Calculations on Be2ZnCd5S8 (C2) with MACE-MPA-0 (machine-learned potential) yield a G_H of 24.42 GPa, an aggregate Young's modulus Y (VRH) of 64.37 GPa, a Poisson's ratio ν_H in the Hill approximation of 0.318, a longitudinal sound speed in the polycrystalline material of 4.611 km s⁻¹, an isotropic aggregate V_S of 2.382 km s⁻¹ and an elastic-constant Debye temperature T_D of 284.4 K. With DFT-PBEsol, we obtain for Ba2CaSeO6 (Fm-3m) a G_H of 71.82 GPa, an aggregate Young's modulus Y (VRH) of 180.3 GPa, a single-crystal elastic constant C11 of 231.4 GPa, a single-crystal elastic constant C12 of 68.15 GPa and a single-crystal elastic constant C44 of 65.93 GPa.